We ran harmonic transition-state theory on rev-vdW-DF2 on the decomposition of surface-bound (CH3)2NNH2 to surface-bound CH3N(CH2)NH2 and H on Mo(110) with 10.7 coadsorbed O atoms per nm² (supercell area of 1.12 nm²) (remark: this method missed its lab check on clean surfaces' barriers; the layer rearranges into a higher form than its reference, and a lower one may exist; the layer has a lower arrangement that the search missed; the barrier may be too high, as the path starts above the reactants' lowest state; may be too fast, as any rise to the separated fragments isn't counted) and found that its base-10 logarithm of the forward reaction rate constant in s⁻¹ at 200 °C is -2.7, its base-10 logarithm of the forward reaction rate constant in s⁻¹ at 300 °C is 0.0 and its base-10 logarithm of the forward reaction rate constant in s⁻¹ at 400 °C is 1.9.
When the elementary step Al(CH3)2* + * → Al(CH3)* + CH3* on Al-terminated Ni2Al3(10-11) is calculated with harmonic transition-state theory on optB88-vdW//rev-vdW-DF2 (remark: the same calculation in rev-vdW-DF2 missed its lab check on barriers), the base-10 logarithm of the forward reaction rate constant in s⁻¹ at 200 °C is 12.9, the base-10 logarithm of the forward reaction rate constant in s⁻¹ at 300 °C is 12.9, the base-10 logarithm of the forward reaction rate constant in s⁻¹ at 400 °C is 12.9 and the log10 kb (s⁻¹ per site, unit coverages) at 300 °C is 6.0.
When the reaction Ir(Me-amd)(CO)2* → Ir(CO)2* + Me-amd* on Ir(111) precovered with 23.0 B per nm² (1.61 nm² cell, Me-amd: N,N'-dimethylacetamidinate) is calculated with harmonic transition-state theory on optB88-vdW//rev-vdW-DF2 (remark: the same calculation in rev-vdW-DF2 missed its lab check on clean surfaces' barriers; the layer has a lower arrangement that the search missed; the barrier may be far too high, as the path may not begin at the reactant's lowest pose; the search may have missed a lower arrangement of the layer; DFT didn't follow the whole path; may be too fast, as any rise to the separated fragments isn't counted), the base-10 logarithm of the forward reaction rate constant in s⁻¹ at 200 °C is -0.5, the base-10 logarithm of the forward reaction rate constant in s⁻¹ at 300 °C is 1.9, the base-10 logarithm of the forward reaction rate constant in s⁻¹ at 400 °C is 3.5 and the log10 of the reactive sticking coefficient at 300 °C is 0.0.
We ran harmonic transition-state theory on rev-vdW-DF2 on the elementary step Si2Cl6* → SiCl2SiCl3* + Cl* on NiSi(111) (Ni/Si termination, CH2CHCH2 precoverage 1.7 nm⁻²) (supercell area of 1.16 nm²) (remark: this method missed its lab check on clean surfaces' barriers; may be too fast, as any rise to the separated fragments isn't counted) and found that its base-10 logarithm of the forward reaction rate constant in s⁻¹ at 200 °C is 5.7, its base-10 logarithm of the forward reaction rate constant in s⁻¹ at 300 °C is 6.9, its base-10 logarithm of the forward reaction rate constant in s⁻¹ at 400 °C is 7.8 and its log10 γ (reaction probability per gas-phase collision with the surface, no blocking by the layer, 300 °C) is -5.1.
We ran harmonic transition-state theory on r2SCAN+rVV10//rev-vdW-DF2 on Al(CH3)2Cl(ads) → Al(CH3)Cl(ads) + CH3(ads) on RuAl(100) (Al termination, F precoverage 13.0 nm⁻²) (supercell area of 1.07 nm²) (remark: the same calculation in rev-vdW-DF2 missed its lab check on clean surfaces' barriers; the surface itself rearranges; the layer rearranges into a higher form than its reference, and a lower one may exist; an adsorbed state may be short-lived; the barrier may be too high, as the path starts above the reactants' lowest state; may be too fast, as any rise to the separated fragments isn't counted) and found that its base-10 logarithm of the forward reaction rate constant in s⁻¹ at 200 °C is 2.1, its base-10 logarithm of the forward reaction rate constant in s⁻¹ at 300 °C is 3.8 and its base-10 logarithm of the forward reaction rate constant in s⁻¹ at 400 °C is 5.0.
We ran harmonic transition-state theory on RPBE//rev-vdW-DF2 on CH3CH2I* dissociation to C2H5* + I* on CH3/Ru(0001) with 5.9 CH3 species/nm² (supercell area of 1.02 nm²) and found that its base-10 logarithm of the forward reaction rate constant in s⁻¹ at 200 °C is 12.1, its base-10 logarithm of the forward reaction rate constant in s⁻¹ at 300 °C is 12.4, its base-10 logarithm of the forward reaction rate constant in s⁻¹ at 400 °C is 12.6 and its log10 kb (s⁻¹ per site, unit coverages) at 300 °C is 3.7.
We ran harmonic transition-state theory on r2SCAN+rVV10//rev-vdW-DF2 on the reaction Rh(Cp)* → Rh* + (Cp)* on Rh(211) (remark: the same calculation in rev-vdW-DF2 missed its lab check on barriers; an adsorbate's ring lies on the surface, and has nearly left its metal; the slab's lower magnetic state isn't used) and found that its base-10 logarithm of the forward reaction rate constant in s⁻¹ at 200 °C is 7.9, its base-10 logarithm of the forward reaction rate constant in s⁻¹ at 300 °C is 8.7 and its base-10 logarithm of the forward reaction rate constant in s⁻¹ at 400 °C is 9.3.
When Ni(tmeda)Cl2(ads) + AlH(CH3)2(ads) → Ni(tmeda)Cl(ads) + AlH(CH3)2Cl(ads) on NiAl(100) with Al termination (tmeda: tetramethylethylenediamine) is calculated with harmonic transition-state theory on rev-vdW-DF2 (remark: this method missed its lab check on barriers; the barrier may be far too high, as the path may not begin at the reactant's lowest pose; only an estimate, as no saddle converged), the log10 of the forward rate constant in s⁻¹ at 200 °C, per site at unit coverages is 8.9, the log10 of the forward rate constant in s⁻¹ at 300 °C, per site at unit coverages is 9.5 and the log10 of the forward rate constant in s⁻¹ at 400 °C, per site at unit coverages is 9.8.